Computed values

ordered Ge$_{0.5}$Si$_{0.5}$O$_{2}$(01$\bar{1}$2) surface (P3$_{1}$21), O-terminated, with O beneath, from the bulk band edges
functional: DFT-HSE06
ionization potential: 9.35 eV

Ba$_{3}$BiRuIrO$_{9}$(110) surface (Cc), terminated by BaBi$_{1.5}$ (out of Ba$_{2}$Bi$_{2}$), with O, 2 O and 2 O beneath, from the bulk band edges
functional: DFT-HSE06
ionization potential: 3.58 eV

Ag$_{3}$Sn$_{2}$Ge$_{3}$P$_{6}$(211) surface (I$\bar{4}$3m), Ag-terminated, with Ge$_{2}$P$_{2}$ beneath, from the bulk band edges
functional: DFT-HSE06
ionization potential: 4.38 eV

2-MnP4 (P-1), (010) surface, ending in P over P and Mn, from the bulk band edges
functional: DFT-HSE06
ionization potential: 6.20 eV

As$_{2}$SO$_{6}$(001) surface (P2$_{1}$2$_{1}$2), terminated by 2 O, with As$_{2}$S beneath, from the bulk band edges
functional: DFT-HSE06
ionization potential: 7.86 eV

Pd$_{2}$OCl$_{2}$(101) surface (I4$_{1}$/amd), Cl-terminated, with Pd beneath, from the bulk band edges
functional: DFT-r2SCAN
ionization potential: 6.62 eV

cubic PbTiO3 (Pm-3m), (211) surface, ending in half a plane of O over PbTiO, from the bulk band edges
functional: DFT-r2SCAN
ionization potential: 6.21 eV
expt.: PbTiO3 (P4mm): ionisation energy 6.9 eV (valence band maximum relative to vacuum)

Ca$_{4}$Al$_{2}$Si$_{2}$O$_{11}$(100) surface (C2), Ca-terminated, with a half-occupied layer of O and O beneath, from the bulk band edges
functional: DFT-r2SCAN
ionization potential: 5.84 eV

MgAlO(PO$_{4}$) (P2$_{1}$/c), (100) facet, Mg-terminated, with O beneath, from the bulk band edges
functional: DFT-r2SCAN
ionization potential: 8.75 eV

cubic RuSe$_{2}$(100) surface, Se-terminated, with Ru beneath, from the bulk band edges
functional: DFT-HSE06
ionization potential: 5.84 eV

Bi2MgS4 (C2/m), (31-2) surface, ending in S over Bi, from the bulk band edges
functional: DFT-HSE06
ionization potential: 5.62 eV

LaY15O24 (C2), (011) surface, ending in 3 O over 6 O, from the bulk band edges
functional: DFT-r2SCAN
ionization potential: 6.00 eV

Ge$_{7}$Si$_{25}$(001) surface (P1), terminated by 4 Si, with 4 Si, 4 Si and Ge$_{2}$Si$_{2}$ beneath, from the bulk band edges
functional: DFT-HSE06
ionization potential: 5.42 eV

CaLa$_{2}$MoO$_{6}$(001) surface (P2$_{1}$/c), terminated by 2 O, with CaMo beneath, from the bulk band edges
functional: DFT-HSE06
ionization potential: 3.75 eV

Sr$_{2}$MgH$_{6}$(01$\bar{1}$1) surface (P$\bar{3}$m1), terminated by 2 H, with H beneath, from the bulk band edges
functional: DFT-HSE06
ionization potential: 5.37 eV

GaCr(BO3)2 (R-3), (11-20) surface, ending in O over 2 O, from the bulk band edges
functional: DFT-HSE06
ionization potential: 8.51 eV